DFT results

We ran SCAN+rVV10 on In2SnI6 (indium tin iodide) [R3] and found that its direction-averaged hole mass mh (harmonic mean) is 1.128 m_e.

When Al2S3 [I41md] is calculated with GGA-PBEsol, the single-crystal elastic constant C13 is 12.44 GPa, the single-crystal elastic constant C33 is 53.30 GPa, the single-crystal elastic constant C44 is 21.06 GPa, the Poisson's ratio (Voigt–Reuss–Hill average) is 0.242, the longitudinal sound velocity vl (polycrystalline) is 5.174 km s⁻¹ and the isotropic aggregate VS is 3.018 km s⁻¹.

We ran EAM (force field) on Ti2WMoCo8 intermetallic [P3m1] (pressure: 6 GPa) and found that its atomic volume is 12.6 Å³ per atom.

We ran r²SCAN on MgCdZnHgTe4 [Pmm2] (+1% uniaxial strain along [010]) and found that its distance from Te to its farthest first-shell neighbor is 2.837 Å and its average lateral strain is -0.336 %.

We ran GFN1-xTB (tight binding) on Si5CSn4 [R3m] (pressure: 6 GPa) and found that its atomic volume is 21.4 Å³ per atom.

When In4AlP4Sb [Imm2] (at 1 GPa) is calculated with r²SCAN (remark: doubtful), the 589 nm extinction coefficient is 0.311.

When K2ZrTiO6 (potassium zirconium titanium oxide) [Cm] ([100] axis strained uniaxially by -0.8%) is calculated with GGA-PBEsol, the effective mass of electrons is 1.41 m_e.

We ran B1WC on C26H16O2 [P21/c] (+3% biaxial strain in the (010) plane) and found that its calculated Eg (direct) is 2.726 eV.

When Hg2Mg2S3Te [Cm] is calculated with r²SCAN, the formation enthalpy is -0.79 eV atom⁻¹.

When Na2InBO4 [I-4] is calculated with HSE, the calculated electronic band gap is 4.12 eV.

When Ta5Mo2 intermetallic [C2/m] is calculated with MACE-MPA-0 (machine-learned potential), the Voigt–Reuss–Hill shear modulus is 66.89 GPa, the Young's modulus (Voigt–Reuss–Hill average) is 183.7 GPa, the Poisson's ratio (Voigt–Reuss–Hill average) is 0.373, the longitudinal sound velocity vl (polycrystalline) is 4.705 km s⁻¹, the isotropic aggregate VS is 2.114 km s⁻¹ and the Debye temperature from elastic constants is 274.1 K.

We ran r²SCAN on Y2MnZn4Ga3 [P-4m2] and found that its atomic volume is 18.1 Å³ per atom.